We ran r²SCAN on a (111) slab of Cd16Be3SnS20 (cadmium beryllium tin sulfide) [I-4] and found that its specific surface energy is 0.52 J m-2.